Crystal	Symmetry	Case	Method	Result
CoAlGe	P4/nmm	substitutional Sn impurity at the Ge site, substitution level 1/8	HSE06 hybrid DFT	N(E) within ~0.4 eV of E_F 0.259 states/eV per atom; spin polarization around the Fermi energy 4.16 %; total spin moment per cell 5.687 μ_B; max. atomic spin moment m_s 0.914 μ_B
Mn3Co	P63/mmc	(0001) surface, 7.8 Å film	LDA (VWN)	N(E) within ~0.2 eV of E_F 1.334 states/eV per atom